Simulation summary

Calculations on rhombohedral B2NP (R-3m) with r²SCAN yield a density of states within about 0.2 eV of the Fermi level of 0.230 states/eV per atom and a mean Fermi velocity of 10.78 10⁵ m/s.
With PBEsol, we obtain for orthorhombic Al4PAs3 (Pmm2) ((001)-plane biaxial strain: -2.4%, cell clamped out of plane) a calculated smallest direct gap of 1.240 eV.
Calculations on Fe2Co2PtNi (Amm2) (-1% biaxial strain in the (001) plane) with PBE yield a longest distance from Pt to its first shell of neighbours of 3.104 Å and a strain normal to the (001) plane of 1.659 %.
Calculations on TaSiC2 (P3m1) (+0.5% biaxial strain in the (10-10) plane) with RPBE yield a density of states within about 0.4 eV of the Fermi level of 0.322 states/eV per atom.
With HSE06@PBE, we obtain for monoclinic Pb4Hg4S7Se (Cm) (lattice fixed to that of Pb4Cd4S7Se) a calculated band gap of 1.6 eV.
Calculations on TaNbCo4 (R-3m) (+4.5% biaxial strain in the (0001) plane, other dimensions held) with AM05 yield a net magnetic moment of 0.3 μB per atom.
Calculations on trigonal AlGaAs2 (P3m1) with PBE yield a calculated band gap of 0.6 eV.
With PBEsol, we obtain for orthorhombic TiCoIr (Imma) a volume of 14 Å³ per atom.